Formula; Case; Method; Remark; Diagonal component of the surface stress tensor along the 5.04 Å cell edge (tension positive) [N/m]; Surface stress f⊥ (perpendicular to the 5.04 Å cell edge, positive for tension) [N/m]; abs. shear surface stress (along the 5.04 Å cell axis) [N/m]
t-HfO2 (112) slab in vacuum (P42/nmc, 8 cation layers); indexing cell 3.6 Å × 3.6 Å × 5.2 Å, H2O uptake of 4 per 36 Å² per side; r2SCAN+rVV10; "not checked against measurements; it may have no barrier to the lower form; only metastable"; -1.94; 0.25; 1.07